| Formula | Symmetry | Case | Method | Remark | Result |
|---|---|---|---|---|---|
| TiTa2NbCo8 | #160 | under uniaxial strain of +0.8% in the [0001] direction | PBEsol | - | density of states within about 0.4 eV of the Fermi level 1.419 states/eV per atom; spin polarisation near the Fermi level -6.95 %; largest spin moment on one atom 0.237 μB; energy relative to the unstrained cell 0.871 meV/atom; uniaxial stress, positive in tension 3.002 GPa |
| pyrite-type PdSe2 | - | under uniaxial strain of -1% in the [111] direction | PBEsol | - | density of states within about 0.4 eV of the Fermi level 0.556 states/eV per atom; energy relative to the unstrained cell 0.440 meV/atom; uniaxial stress, positive in tension -0.737 GPa |
| CrMoN2 | #8 | - | PBE | - | density of states within about 0.4 eV of the Fermi level 0.528 states/eV per atom |
| SbB5P6 | #38 | using the AlB5P6 cell parameters | optB88-vdW | - | density of states within about 0.4 eV of the Fermi level 0.281 states/eV per atom |
| MnFeSb | #129 | using the MnFeAs cell parameters | PBEsol | - | density of states within about 0.4 eV of the Fermi level 1.034 states/eV per atom; largest spin moment on one atom 1.860 μB |
| WTiV2O8 | #10 | under uniaxial strain of +1.5% in the [001] direction | PBE | - | density of states within about 0.4 eV of the Fermi level 0.461 states/eV per atom; spin polarisation near the Fermi level 78.18 %; largest spin moment on one atom 1.393 μB; energy relative to the unstrained cell 1.085 meV/atom; uniaxial stress, positive in tension 2.393 GPa |
| In | #166 | - | PBE | - | density of states within about 0.4 eV of the Fermi level 0.463 states/eV per atom; highest zone-centre vibration of the computed cell 125.6 cm⁻¹ |
| Hf2ZrNbSe8 | P-4m2 | - | LDA | doubtful | density of states within about 0.4 eV of the Fermi level 0.369 states/eV per atom |